{"formula": "bare Cu(111) surface", "case": "reaction Ru(PhEt)(Et-chd) → C16H21Ru* + H* (by C-H scission; Ru(PhEt)(Et-chd) = (1-ethyl-1,4-cyclohexadiene)(ethylbenzene)ruthenium), A = 1.48 nm² per cell", "xc": "r2SCAN+rVV10", "remark": "this method missed its lab check on barriers; a lower path may exist", "surface reaction barrier starting from the adsorbed state [eV]": 1.22, "energy of the transition state with respect to the separated reactants [eV]": -0.07}
{"formula": "clean TiN(100) surface", "case": "reaction Ir(acac)3 → IrC5H7O2* + C5H7O2* + C5H7O2* (in which further bonds part too; Ir(acac)3 = tris(acetylacetonato)iridium), A = 1.78 nm² per cell", "xc": "rev-vdW-DF2//r2SCAN+rVV10", "remark": "r2SCAN+rVV10 missed its lab check on barriers; a structure isn't fully relaxed; the adsorbed molecule has a nearly broken bond", "surface reaction barrier starting from the adsorbed state [eV]": 0.15}
{"formula": "Si-H-terminated α-cristobalite SiO2(101) (4.9 groups/nm²)", "case": "reaction Si-H* + HfCp(NMe2)3 → Si-NMe2* + HfH(C5H5)(NMe2)2 (HfCp(NMe2)3 = (cyclopentadienyl)tris(dimethylamido)hafnium), A = 1.63 nm² per cell", "xc": "optB88-vdW//r2SCAN+rVV10", "remark": "r2SCAN+rVV10 missed its lab check on barriers", "surface reaction barrier starting from the adsorbed state [eV]": 0.86, "energy of the transition state with respect to the separated reactants [eV]": 0.02}
{"formula": "Cu2O(100) with 5.6 bridging OH per nm² (a model of copper's native oxide), carrying the product of O-H* + MoOF4 → O-MoOF3* + HF", "case": "reaction MoOF3* + H2 → MoHOF2* + HF, 1.43 nm² cell", "xc": "rev-vdW-DF2//r2SCAN+rVV10", "remark": "not checked against measurements; the precursor's own reaction is doubtful", "surface reaction barrier starting from the adsorbed state [eV]": 1.10, "energy of the transition state with respect to the separated reactants [eV]": 1.03, "adsorbed-product state energy with respect to the isolated reactants [eV]": 0.88, "reaction energy between isolated reactants and isolated products [eV]": 1.33, "desorption energy of the gaseous by-product [eV]": 0.44}
{"formula": "bare Ru(0001) surface", "case": "reaction C8H17S* → C8H17* + S* at a full inhibitor layer of 1-octanethiol (bound by OctSH → C8H17S* + ½ H2; 5.7 per nm²), A = 1.57 nm² per cell", "xc": "rev-vdW-DF2//r2SCAN+rVV10", "remark": "r2SCAN+rVV10 missed its lab check on layers' densities and losses", "activation barrier [eV]": 0.69}
{"formula": "w-CoO(0001) with a bridging OH density of 5.7 × 10¹⁴ cm⁻² (Co native oxide model)", "case": "reaction C3H9OSi* + H2O → C3H10OSi + OH* at a full inhibitor layer of (dimethylamino)trimethylsilane (bound by SiMe3(NMe2) + H* → SiC3H9* + C2H7N; 2.8 per nm²), A = 1.40 nm² per cell", "xc": "optB88-vdW//r2SCAN+rVV10", "remark": "r2SCAN+rVV10 missed its lab check on layers' densities and losses; a higher saddle may lie on the way; includes a rearrangement of the surface; the saddle may be that of another motion; the top comes before the co-reactant splits; this method nearly closes the oxide's gap", "surface reaction barrier starting from the adsorbed state [eV]": 0.75}
{"formula": "β-Si3N4(0001) with 6.0 OH and 6.0 NH per nm², carrying the product of O-H* + Ru(dmpd)2 → O-Ru(dmpd)* + Hdmpd", "case": "reaction Ru(dmpd)* + H2 → RuH* + Hdmpd, A = 1.50 nm² per cell", "xc": "r2SCAN+rVV10", "remark": "not checked against measurements; a spin crossing wasn't calculated; the precursor's own reaction is doubtful; the saddle may be that of another motion; the slab has a lower form", "surface reaction barrier starting from the adsorbed state [eV]": 0.43, "energy of the transition state with respect to the separated reactants [eV]": 0.13}
{"formula": "bare β-Mo2N(001)", "case": "reaction Hf(NMe2)4 → C8H23HfN4* + H* (by C-H scission, on the surface's metal atoms; Hf(NMe2)4 = tetrakis(dimethylamido)hafnium), A = 1.44 nm² per cell", "xc": "rev-vdW-DF2//r2SCAN+rVV10", "remark": "r2SCAN+rVV10 missed its lab check on barriers; its electronic state is in doubt; r2SCAN+rVV10's magnetism here may be an artefact; the slab has a lower form", "surface reaction barrier starting from the adsorbed state [eV]": 0.59, "energy of the transition state with respect to the separated reactants [eV]": -2.93}
{"formula": "amorphous Al2O3 with 7.2 OH per 100 Å² of surface", "case": "reaction C4H10O3P* + H2O → BuPO3H2 + OH* at a full inhibitor layer of butylphosphonic acid (bound by BuPO3H2 + OH* → PC4H10O3* + H2O; 5.4 per nm²), A = 1.11 nm² per cell", "xc": "rev-vdW-DF2//r2SCAN+rVV10", "remark": "r2SCAN+rVV10 missed its lab check on layers' densities and losses; one patch of a glass that a learned potential made; the reference surface relaxed to a lower form; the slab has a lower form", "surface reaction barrier starting from the adsorbed state [eV]": 0.84, "energy of the transition state with respect to the separated reactants [eV]": 0.54}
{"formula": "bare TiC(100)", "case": "reaction Ru(dmbd)(CO)3 → C9H9O3Ru* + H* (by C-H scission; Ru(dmbd)(CO)3 = tricarbonyl(2,3-dimethylbutadiene)ruthenium), 1.21 nm² cell", "xc": "r2SCAN+rVV10", "remark": "this method missed its lab check on barriers", "surface reaction barrier starting from the adsorbed state [eV]": 1.45, "energy of the transition state with respect to the separated reactants [eV]": -0.67}
{"formula": "W(110) with a (2×1) array of threefold-coordinated O adatoms at a coverage of 0.5 ML", "case": "reaction Ru(tmm)(CO)3 → C7H5O3Ru* + H* (by C-H scission, on the surface's metal atoms; Ru(tmm)(CO)3 = tricarbonyl(trimethylenemethane)ruthenium), A = 1.13 nm² per cell", "xc": "RPBE//r2SCAN+rVV10", "remark": "r2SCAN+rVV10 missed its lab check on barriers; a bond of the adsorbed molecule is much longer than in the gas; a lower, reacted state exists; a structure isn't fully relaxed; the saddle may be that of another motion", "surface reaction barrier starting from the adsorbed state [eV]": 0.36}
{"formula": "bare amorphous HfO2 surface", "case": "reaction [C6H5N]H* + Ru(EtCp)2 → [C6H5N]Ru(EtCp)* + EtCpH (Ru(EtCp)2 = bis(ethylcyclopentadienyl)ruthenium) at a full inhibitor layer of aniline (bound by aniline → C6H6N* + H*; 1.7 per nm²), A = 1.19 nm² per cell", "xc": "ωB97M-V//r2SCAN+rVV10", "remark": "not checked against measurements; crowded by its periodic images; one patch of a glass that a learned potential made", "surface reaction barrier starting from the adsorbed state [eV]": 3.94}